| Formula | Space group | System | Functional | Remark | Result |
|---|---|---|---|---|---|
| ZnEu | Pm-3m | - | DFT-r2SCAN | - | interband ε2 (0.5 eV) 34; interband ε2 (0.75 eV) 54; interband ε2 (1 eV) 28; interband ε2 (1.25 eV) 27; interband ε2 (1.5 eV) 18; interband ε2 (2 eV) 11 |
| CdFr4As2 | R-3m | - | r2SCAN+rVV10 | - | nearest neighbours (Cd–As) 2.48 Å; nearest neighbours (Fr–As) 3.62 Å |
| IrRhV6 | Pm-3 | - | DFT-r2SCAN | - | reflectance (450 nm) 63 %; reflectance (550 nm) 65 %; reflectance (633 nm) 69 %; reflectance (650 nm) 69 % |
| SnSrI4 | C2/m | - | DFT-HSE06 | - | calculated band gap 2.85 eV |
| SnH3SBr3 | Pmc21 | - | r2SCAN+rVV10 | - | electron mass (along a) 0.077 m_e; electron mass (along b) 1.4 m_e; electron mass (along c) 1.4 m_e |
| GaRu4Zr3 | P4/mmm | - | DFT-r2SCAN | - | unscreened plasma energy of free electrons 4.38 eV; least unscreened plasma energy over polarisations 3.47 eV; lowest plasmon 12.25 eV; sunlight absorbed by an opaque piece 47 %; daylight through a 10 nm film 19 %; width of hyperbolic range 0.00 eV |
| PdCsSe | C2/m | - | r2SCAN+rVV10 | - | reflectance (450 nm) 16 %; reflectance (550 nm) 18 %; reflectance (633 nm) 33 %; reflectance (650 nm) 35 % |
| CsK6O2 | P-31m | - | DFT-HSE06 | - | calculated band gap 0.00 eV |
| Ba2GeSi3 | Fmmm | - | DFT-r2SCAN | - | interband ε2 (0.5 eV) 44; interband ε2 (0.75 eV) 41; interband ε2 (1 eV) 34; interband ε2 (1.25 eV) 21; interband ε2 (1.5 eV) 12; interband ε2 (2 eV) 8.4 |
| Sr3Ca12Al | P4/mmm | - | DFT-r2SCAN | - | wavelength (dip in reflectance) 410 nm; reflectance (dip in reflectance) 46 % |
| K3WOS3Cl | Pca21 | - | r2SCAN+rVV10 | - | electron effective mass 1.90 electron masses |
| CuPdHf | P4/nmm | - | DFT-r2SCAN | - | mean Bader charge (Hf) 1.68 e; mean Bader charge (Pd) -1.04 e; mean Bader charge (Cu) -0.64 e |
| Al3Cu2Ti | Cmmm | - | DFT-r2SCAN | - | volume 14.1 Å³ per atom |
| GdP | Fm-3m | recoil-free γ-ray resonance absorption by gadolinium-155 | DFT-r2SCAN | - | isomer shift against a source in SmPd3 (Gd) 0.51 mm/s; quadrupole coupling (Gd) -0.07 mm/s; field gradient Vzz (Gd) -0.168 ×10²¹ V/m²; field gradient's asymmetry (Gd) 0.00 |
| La2NIBr2 | C2/m | - | r2SCAN with spin–orbit coupling | - | valence spin splitting 0.00 meV; valence spin splitting coefficient α 0.00 eV Å; conduction spin splitting 0.00 meV; conduction spin splitting coefficient α 0.00 eV Å |
| MnMo2V6 | C2/m | - | DFT-r2SCAN | - | plasma frequency 4.11 eV; rms Fermi velocity 3.11 ×10⁵ m/s; resistivity times mean free path 10.0 ×10⁻¹⁶ Ω m²; lowest plasma frequency 3.66 eV; highest plasma frequency 4.62 eV; resistivity times mean free path along best axis 7.70 ×10⁻¹⁶ Ω m² |
| Al2Ca3As4 | C2/c | - | r2SCAN shifted to the HSE06 gap | - | refractive index at 589 nm (at 41° from c) 3.15; refractive index at 589 nm (at 40° from a) 3.33; refractive index at 589 nm (along b) 3.40 |
| CeLaLi2S4 | P2/m | - | DFT-r2SCAN | - | volume 22.9 Å³ per atom |
| V2RhPd6 | C2/m | - | DFT-r2SCAN | - | states at the Fermi level 0.93 per eV per atom |
| ordered SrCuSb0.5P0.5 | P-6m2 | - | DFT-r2SCAN | - | mean Bader basin volume (Sr) 19.1 Å³; mean Bader basin volume (Cu) 18.9 Å³; mean Bader basin volume (Sb) 35.0 Å³; mean Bader basin volume (P) 30.0 Å³ |
| InRh4Y3 | R-3m | - | DFT-r2SCAN | metallic, and in good metals electrons carry most of the heat | bulk over shear modulus 3.09; longitudinal sound speed 4.56 km/s; transverse sound speed 2.17 km/s; mean sound speed 2.44 km/s; Debye temperature 272 K; minimum lattice thermal conductivity 0.70 W/(m K) |
| ordered LiTa0.5Nb0.5O2 | P-6m2 | - | DFT-r2SCAN | - | electron density of states mass 6.3 m_e; effective density of conduction states at 300 K 4e+20 per cm³; distance to the next conduction band 0.00 eV; hole mass 0.86 m_e; hole density of states mass 0.93 m_e; effective density of valence states at 300 K 2.3e+19 per cm³ |
| ScLa2Sb2 | P4/mbm | - | r2SCAN+rVV10 | - | site moments (La) 0.08 μB; site moments (Sc) 0.26 μB |
| Na2TbInCl6 | R3 | - | r2SCAN+rVV10 | - | electron mass (in the ab plane) 4.7 m_e; electron mass (along c) 2.4 m_e |